crystal  case  functional  remark  onset of the O K-edge absorption (where the cross-section reaches 0.25 Mb) [eV]  centroid of the O K-edge absorption (over 528 to 548 eV) [eV]  peak energy of the O K-edge absorption (1st of 3 peaks) [eV]  peak energy of the O K-edge absorption (2nd of 3 peaks) [eV]  peak energy of the O K-edge absorption (3rd of 3 peaks) [eV]
a-InGaZnO₄ (cooling rate 270 K/ps)  O atom (neighbours Ga at 1.83 Å (which has 4 O), Ga at 1.93 Å (5 O), Ga at 2.08 Å (5 O)), non-defective cell, melt-quench realization 5, spectrum broadened by 1 eV, photon energies calibrated using the experimental ZnO peak  LAK with a full core hole on r²SCAN geometries  such values missed their lab check; a learned potential made the glass  532.18  538.78  534.2  536.1  539.7